Calculations on AgIn3P2Te2 (P-4m2) (at 300 K) with r2SCAN+rVV10 yield a median speed (heat carriers along the worst direction) of 1.6 km/s and a median lifetime (heat carriers along the worst direction) of 20 ps.
With r²SCAN, we obtain for PdCaTeO₆ (P-31c) (300 K) a median speed (heat carriers along the best direction) of 2.6 km/s and a median lifetime (heat carriers along the best direction) of 13 ps.